DFT results

At the GGA-PBEsol level, a dilute Be solute in CuAl2B2 (space group P4/mbm) shows a Cu-site substitutional solution enthalpy of Be of -0.14 eV, a solution energy of Be on the Cu site at saturation of -0.01 eV and a misfit volume of substitutional beryllium on the copper sublattice of -2.7 Å3.